compound, symmetry, method, remark, result
Ge2IrRhSr, I-4m2, PET-MAD-S 1.6 (machine-learned potential), -, G_H 61.89 GPa; Hill-averaged Young's modulus 149.7 GPa; C11 195.0 GPa; C12 65.82 GPa; C13 49.54 GPa; C33 99.48 GPa
LaNaO6Ru2, P4/mmm, SevenNet-l3i5 (machine-learned potential), -, G_H 45.08 GPa; Hill-averaged Young's modulus 124.2 GPa; C11 270.4 GPa; C12 93.72 GPa; C13 135.8 GPa; C33 248.0 GPa
PRu6Sn5, Immm, PET-OMat-S (machine-learned potential), -, G_H 47.99 GPa; Hill-averaged Young's modulus 131.5 GPa; Poisson's ratio (Voigt–Reuss–Hill average) 0.370; longitudinal sound velocity v_l (polycrystalline) 4.729 km s⁻¹; polycrystalline shear wave velocity 2.147 km s⁻¹; Debye temperature (elastic) 283.9 K
LaAlS3, R-3c, PBEsol, doubtful: the cell is unstable against strain in DFT, G_H 18.82 GPa; Hill-averaged Young's modulus 52.71 GPa; C11 137.2 GPa; C12 83.96 GPa; C13 57.90 GPa; C33 125.0 GPa